According to GGA-PBEsol, Zn/Zr co-substituted wurtzite Al0.75Sc0.25N with cation-site fractions of 8.33% Zn and 8.33% Zr (zero stress, single Al28Sc12Zr4Zn4N48 SQS, homogeneous polarization switching via the nonpolar h-BN-like phase) (remark: not checked against measurements) has an energy barrier to polarisation reversal, ΔE_b of 50.6 meV per formula unit, an energy difference between the reversed and initial states at fixed dopant positions of 4.7 meV per formula unit and a spontaneous polarization P_s (half the switched charge along c) of 105.5 μC/cm2.
At the DFT-LDA level, P42/nmc tetragonal HfO2 containing 6.25% aluminum and 3.12% molybdenum on the metal sites (unstressed, disorder represented by a single Hf29Al2MoO64 quasirandom cell) (remark: not checked against measurements; the tetragonal cell is distorted, and is tetragonal only on average) shows a shortest edge length of the pseudo-cubic unit cell of 4.990 Å, an intermediate pseudo-cubic cell parameter of 4.998 Å and a longest pseudocubic lattice constant of 5.147 Å.
According to PBEsol ΔSCF on r2SCAN+rVV10 geometries, a surface Zr atom (bonded to 6 O, and to O of the adsorbate; 1.3 Å below the adsorbate-free surface's top heavy atom) beside the adsorbed product of the step O-Hf(NMe2)3* + H2O → O-Hf(NMe2)2(OH)* + HNMe2 (earlier: Hf(NMe2)4 binds at O-H and loses NMe2 as HNMe2) on hydroxylated (-111) face of monoclinic-phase ZrO2 bearing 4.5 bridging OH groups per square nanometer (at a coverage of 0.75/nm²) (remark: its lab check passed, but had no case like this; its calibration, in a metal, may not carry over; the product may have lower forms; less sure, as electrons probably drifted into a level that the hole pulls down; less sure for a transition metal in a compound) has a Zr 3d5/2 BE (vs. E_vac of the adsorbate-free surface, one-point calibration to experiment) of 186.06 eV.
According to RPBE//rev-vdW-DF2, the reaction CHCCHCHCCH2C* → CCH2CCHCHCC* + H* on Ir(100) (remark: not checked against measurements) has a reaction energy at infinite separation of the adsorbed species of 0.34 eV.
At the r2SCAN+rVV10 level, the reaction GeH4(g) → GeH3* + H* (dissociative adsorption; GeH3 goes to the In atom and H to the P atom) at the two atoms of one dimer (bare In and bare P) on clean InP(001)-(2×4), heterodimer-terminated (cell area 2.77 nm²) (remark: charges from the smooth valence density) shows an effective Bader charge at the TS geometry of the In atom taking part in the reaction of 0.44 e, an effective Bader charge at the TS geometry of the P atom taking part in the reaction of -0.76 e, an effective Bader charge at the TS geometry of the Ge atom taking part in the reaction of 0.82 e and an effective Bader charge at the TS geometry of the H atom taking part in the reaction of -0.09 e.
According to LC-ωPBE-D3(BJ)/SMD//B3LYP-D4 with no outer waters, the aqueous conversion of [Ba(C6H6O7)(H2O)8] (distorted bicapped square antiprismatic, singlet, ligand bound by 1 alcohol OH and 1 carboxyl O, protonated at carboxyl O and coordinated alcohol O) to [Ba(C6H6O7)(H2O)7] (capped square antiprismatic, singlet, ligand bound by 2 carboxyl O, protonated at alcohol O and carboxyl O) (balanced by liquid water; ligand, in any protonation state: citrate) (remark: not checked against measurements) has a Gibbs energy change under standard-state conditions at 25 °C of -25.6 kJ mol⁻¹.
At the r2SCAN+rVV10 on rev-vdW-DF2 geometries level, an ordered monolayer of the thiol C10H5F17S (R-SH → RS* + H*, R = 1H,1H,2H,2H-perfluorodecyl, H* on a surface anion) on clean rutile GeO2(110) (surface density 2.24 molecules per nm², 2 in each cell) (remark: not checked against measurements; sensitive to the slab's thickness) shows a ΔE_rxn per molecule (vs uncoated surface + gas, negative if favourable) of -2.47 eV.
According to HISS, interstitial H near the interface of Hf0.5Zr0.5O2/SiO2 on Si(001) (depth 2.3 Å in the amorphous Hf0.5Zr0.5O2, from interface 2 (the first interface between SiO2 and Hf0.5Zr0.5O2), 1 O neighbours in charge state +1, 2 Hf in charge state -1) (remark: one site in one model; includes a wider rearrangement of the stack; not converged with the cell's size; the same calculation in HSE06 missed its lab check) has a +1/-1 trap level above the silicon valence band edge of 1.17 eV.
According to HSE06 on r2SCAN+rVV10 geometries, an M-phase (P21/c) Hf0.5Zr0.5O2 (-101) film with 8 layers of metal ions and vacuum on both sides (hafnium and zirconium occupying alternate planes, 1 NH3 added to each face of the 35 Å² cell) (remark: not checked against measurements) has a surface energy per unit area (mean of both faces, relative to the crystal and free NH3 at 0 K) of 0.92 J m⁻², an E_rel w.r.t. monoclinic P21/c bulk and NH3(g) at 0 K of 252.3 meV per cation and an energy of adsorption on the initially bare film, per NH3 (negative when energetically favoured) of -1.067 eV.
According to G0W0@ωB97X-D3(BJ)//ωB97X-D3(BJ), gaseous HfCl4(OMe2) (name: tetrachloro(dimethyl ether)hafnium) (remark: not checked against measurements) has a BE of occupied level 7 (levels counted from the highest, degeneracies grouped) of 12.6 eV, a BE of occupied level 8 (levels counted from the highest, degeneracies grouped) of 12.8 eV, a BE of occupied level 9 (levels counted from the highest, degeneracies grouped) of 13.0 eV, a BE of occupied level 10 (levels counted from the highest, degeneracies grouped) of 13.6 eV, a BE of occupied level 11 (levels counted from the highest, degeneracies grouped) of 14.5 eV and a BE of occupied level 12 (levels counted from the highest, degeneracies grouped) of 14.9 eV.
According to r2SCAN+rVV10, the reaction SH* → S* + H* (decomposition of an adsorbed fragment; the group's H moves to a surface As atom that is three or more bonds from its site, and its S atom bonds to a surface Ga atom that is two bonds from its site) at a threefold atom at the trench's edge and the dimer atom that it bears (Ga-SH and As-H) on otherwise clean GaAs(001)-β2(2×4) (2.55 nm² cell) has a change in activation barrier due to zero-point energy of -0.07 eV and a zero-point vibrational energy (ZPVE) correction to the reaction energy of 0.01 eV.
At the r2SCAN meta-GGA level, a free-standing 0.58 nm diameter [2-1-10] nanowire of Ta2N [P-3m1] (6 atoms per repeat, as Ta4N2) (remark: not checked against measurements; magnetic here, unlike the bulk, perhaps spuriously) shows an E − E_bulk per atom at 0 K of 1.726 eV per atom and a surface excess energy based on nominal area at 0 K of 2.98 J m⁻².